- LaYRu$_{4}$Si$_{4}$ in Cmmm: PET-OMAD-S (machine-learned potential) formation energy -0.89 eV per atom